Simulation summary

Cs3RbHg2Sn2 in Pm was studied in HSE, where its theoretical largest energy gap near the Fermi level equals 0.684 eV and its theoretical gap between the highest occupied and lowest unoccupied levels equals 0.684 eV.

S substituting for N in Li2CeN2 in P-3m1 (1 in 12) was studied in DD-r2SCANH, where its theoretical largest energy gap near the Fermi level equals 1.614 eV, its total spin magnetic moment of the cell equals 1 μ_B and its maximum atom-resolved spin moment equals 0.334 μ_B.